[r2SCAN] Cu₆Ir₂Hg₃Mg [R3m]: V/N = 15 Å3/atom
[PBEsol] Au₇Ni [Fm3̄m]: ν_H = 0.432, longitudinal wave speed c_L in a polycrystal = 3.410 km/s, S-wave velocity of the polycrystalline material = 1.180 km/s, Debye temperature Θ_D from the average sound velocity = 157.7 K
[rMS-RPBEl] CsKTa2O6 [Fm-3m] (remark: doubtful): hole effective mass (harmonic mean over directions) = 1.488 m₀
[PBEsol+D3] CdK₂O₂ [I4/mmm]: calculated band gap = 1.7 eV
[PBEsol] Bi2Te2O7 [C2/m]: shear modulus (VRH average) = 22.94 GPa, Young's modulus (Voigt–Reuss–Hill average) = 56.45 GPa, ν_H = 0.230, longitudinal wave speed c_L in a polycrystal = 2.996 km/s, S-wave velocity of the polycrystalline material = 1.773 km/s
[PBEsol] β-tin, biaxially strained by -2% in the (110) plane: ρ(300 K) = 9 micro-ohm cm [lab value: unstrained Sn (I41/amd): resistivity 11.4 μΩ cm (average value)]
[HSE06] ScYNiSiO₆ [R3]: calculated band gap = 5.6 eV
[HSE06] MnMg₄Se₂Te₃ [Imm2] (remark: not the ground state): calculated band gap = 2.5 eV
[HSE06] Lu₂Ge₂O₇ (lutetium pyrogermanate) [Fd3̄m], fixed Lu₂Si₂O₇ cell: calculated minimum direct band gap = 6.831 eV
[PBEsol] Sr2RhZn [Amm2]: formation energy from the elements = -0.3 eV/atom
[PBEsol+SOC] ZnIn₂Zr [I4/mmm]: density of states N(E) averaged over approximately E_F ± 0.2 eV = 0.709 states/eV per atom, average Fermi velocity = 4.626 10⁵ m/s
[PET-OMat-S (machine-learned potential)] Mn4GaAl [Cmmm]: V/N = 12 Å3/atom